Q: What does rev-vdW-DF2 give for incoming O atom adsorbed on Mo(110) with 10.7 F per nm² already on the surface (cell cross-section 1.12 nm^2) (remark: the layer has a lower arrangement that the search missed)?
A: The Bader charge on the adsorbate (net) is -1.00 e, the work-function difference between the surface with and without the adsorbate is 0.05 eV and the highest unscaled harmonic adsorbate frequency ω_max is 562 cm-1.

Q: What does rev-vdW-DF2 give for CC(O)CHC(C)O adsorbed on Rh(211) already carrying 5.6 O adatoms per square nanometre (cell cross-section 1.07 nm^2) (remark: the layer rearranges into a higher form than its reference, and a lower one may exist; the search may have missed a lower arrangement of the layer)?
A: The Bader charge on the adsorbate (net) is -1.05 e, the work-function difference between the surface with and without the adsorbate is 0.35 eV and the highest unscaled harmonic adsorbate frequency ω_max is 3065 cm-1.

Q: What does r2SCAN+rVV10 give for SiCl4 adsorbed on α-cristobalite SiO2(101) with 4.9 Si-H per nm² (molecular adsorption, coverage 0.61 nm⁻²)?
A: The Bader charge on the adsorbate (net, positive for electron loss) is 0.00 e and the vacuum level shift upon adsorption is 0.00 eV.

Task: estimate the rev-vdW-DF2 result for CNC(CH2)NC adsorbed on Ru(0001) precovered with 3.9 N per nm² (1.02 nm² cell) (remark: the layer rearranges into a higher form than its reference, and a lower one may exist; the search may have missed a lower arrangement of the layer).
Answer: Bader charge on the adsorbate (net) -1.23 e, work-function difference between the surface with and without the adsorbate -0.03 eV and highest unscaled harmonic adsorbate frequency ω_max 3092 cm-1